Computed values

With DFT-r2SCAN, we obtain for NbV3N5 (Cm) an atomic volume of 9.9 A^3/atom.
Calculations on monoclinic MgCa3Ba4Ge4 (Pm) with DFT-r2SCAN yield an atomic volume of 32.1 A^3/atom.
Calculations on ScFeIrRh (F-43m) with DFT-r2SCAN yield an atomic volume of 15.0 A^3/atom.
With DFT-PBEsol, we obtain for trigonal Al2Ir3Mn (P-3m1) an atomic volume of 13.4 A^3/atom.
With DFT-r2SCAN, we obtain for cubic RuMnTiHf (F-43m) (remark: doubtful) an atomic volume of 15.3 A^3/atom.
Calculations on trigonal ScTeI (P3m1) with rVV10 yield an atomic volume of 33.6 A^3/atom.
Calculations on KMg3CdP3 (Pmm2) with DFT (LDA) yield an atomic volume of 22.3 A^3/atom.
Calculations on PdNiIn2 (Fm-3m) with DFT-r2SCAN yield an atomic volume of 16.4 A^3/atom.
With DFT-HSE06, we obtain for orthorhombic Ni4K2TeSe3 (Amm2) an atomic volume of 21.4 A^3/atom.
With PET-OMAD-S (machine-learned potential), we obtain for monoclinic Zr6SiGe5 (C2) an atomic volume of 18.1 A^3/atom.
With DFT-r2SCAN, we obtain for orthorhombic NiPt3La3 (Imm2) an atomic volume of 23.6 A^3/atom.
With PET-OMat-S (machine-learned potential), we obtain for monoclinic Al4In8P6Sb5As (Cm) an atomic volume of 28.5 A^3/atom.
With PET-OMat-S (machine-learned potential), we obtain for orthorhombic Cu2V (Cmcm) an atomic volume of 12.4 A^3/atom.
Calculations on TaMnGe (P-62m) with DFT-PBEsol yield an atomic volume of 14.0 A^3/atom.
Calculations on orthorhombic Li2Na2Cs4Te3Se (Fmm2) with PET-OMat-S+D3(BJ) (machine-learned potential) yield an atomic volume of 35.2 A^3/atom.
Calculations on tetragonal TiZr7Ni8 (I4/mmm) with DFT-r2SCAN yield an atomic volume of 16.1 A^3/atom.